formula  space group  case  method  result
YMnFeO<sub>4</sub>  P2<sub>1</sub>/c, #14  -  r²SCAN  K<sub>0</sub> 139 GPa
Mg2Cd5Be3S10  I-4  (310) surface  r²SCAN  surface energy σ 0.54 J/m²